DFT results

F-terminated bixbyite Y2O3(111) (3.1 F nm⁻²), reaction Y* + F* + Hacac(g) → Y(acac)* + HF(g) at a top Y atom (originally bonded to 3 O and 3 F), cell area 1.94 nm²; ωB97M-V//r²SCAN+rVV10 (remark: not checked against measurements; a state may be metastable); reaction energy for uptake of the ligand: 0.19 eV